In experiments on MoO3 (orthorhombic, Pnma), the density is 4.69 g/cm³. r2SCAN+U gives the molybdenum oxide MoO3 (I-42d) a density of 3.53 g/cm³ and an energy above competing phases of 25 meV/atom.
r2SCAN predicts that Cu4Al intermetallic (I4/m) has a theoretical band gap of 0.00 eV.
r2SCAN gives TlCeSe2 (R-3m) (remark: the magnetic order is undecided) a largest atomic moment of 1.02 μB, a magnetisation of 0.00 T and a lead of parallel spins over the best other order of -1 meV per magnetic atom.
r2SCAN+rVV10 predicts that the lithium chromium oxide Li2Cr2O7 (C2/c) has a theoretical band gap of 2.65 eV.
r2SCAN+rVV10 predicts that Rb15GaBF4Br15 (R3m) has a volume of 35.5 Å³/atom.
r2SCAN predicts that Pb(CO3)2 (R-3) has a volume of 12.6 Å³/atom.
r2SCAN predicts that the (0001) surface of MgTa2O6 (P-31m) has an ionization energy of 7.35 eV.
r2SCAN gives the iron titanium nitride FeTiN2 (Pmma) an energy of formation of -1.01 eV/atom.